A surface Cu atom (bonded to 9 Cu, and to Cl and Ge of the adsorbate; 0.1 Å above the adsorbate-free surface's top heavy atom; one of 2 alike) beside intact adsorbed GeCl2 on bare Cu(111) (coverage 1.14 per nm²) was studied in r2SCAN ΔSCF on r2SCAN+rVV10 geometries (remark: its lab check passed, but had no case like this; at best metastable, as a reacted form is lower), where its Cu 2p3/2 binding energy (referenced to the Fermi level, calibrated to one measured line) equals 932.72 eV, its Cu 2p3/2 CLS relative to the substrate component equals -0.08 eV, its initial-state contribution to the Cu 2p3/2 core-level shift relative to the substrate peak equals -0.08 eV and its final-state relaxation term in BE(Cu 2p3/2) − BE(substrate Cu 2p3/2) equals 0.00 eV.